## MgZn7Se8 in F-43m, Pd_Mg, an ordered alloy
DFT-r2SCAN results
remark: this charge state isn't settled
distance from the Pd atom to its nearest neighbour, Se (charge +1): 2.50 Å
displacement of the Pd atom from the lattice site (charge +1): 0.04 Å

## gamma-InSe in R3m, interstitial Pd
DFT-HSE06 results
distance from the Pd atom to its nearest neighbour, Se (charge +1): 2.63 Å